DFT results

| Crystal | Space group | Case | Method | Volume [Å³/atom] |
|---|---|---|---|---|
| trigonal NbTaVC₃ | P3m1, no. 156 | - | GGA-PBEsol | 10 |
| trigonal ordered ZnS₀.₅Se₀.₅ | P3m1, no. 156 | -1.2% biaxial strain in the (0001) plane | PET-OMAD-S (machine-learned potential) | 20 |